DFT results

* silicon, Re_Si, charge 0, spin 1/2, about D2d symmetry: PBEsol on HSE06 geometries (remark: another electronic state than HSE06's; not a gapped ground state in this method) net spin magnetization summed over all Re sites 0.02 electrons, net spin magnetization summed over all Si sites 0.98 electrons